DFT results

tetragonal LiBeP (space group P4/nmm, #129) by DFT (r2SCAN) → m*_DOS,e 0.43 mₑ, electron effective mass in the lightest direction 0.24 mₑ, electron effective mass in the heaviest direction 1.43 mₑ, vertical energy gap from the conduction band edge to the next band up 1.42 eV, m*_DOS,h 2.16 mₑ, mh* along the lightest direction 0.30 mₑ
KScO2 (space group R-3m) by DFT (r2SCAN) → ΔHf -3.0 eV per atom